AlAu₂Sn (P6̄m2) / SevenNet-0 (machine-learned potential) (remark: doubtful: it relaxed to a cell whose proportions differ from the given one's by over 8%; without LO-TO splitting) / highest phonon wavenumber at q = 0 (without LO–TO splitting): 166 cm-1
Mo₂S₈TaTi (Pmm2), neutral S antisite on the Mo site (S(Mo)) (site 1 of 2), 24-atom supercell, elemental reference states / DFT-LDA (remark: doubtful: it includes the strain energy of another functional's geometry) / defect formation enthalpy ΔH_f: 3.81 eV
ilmenite-type magnesium metastannate (R3̄), (112̄0) slab, thickness t = 5.2 Å / DFT-LDA / conduction band minimum below the vacuum level: 5.08 eV
CuNiSi (F4̄3m), neutral Cu antisite on the Ni site (Cu(Ni)), 24-atom supercell, elemental reference states / r2SCAN meta-GGA (remark: doubtful: it includes the strain energy of another functional's geometry) / defect formation enthalpy ΔH_f: 0.65 eV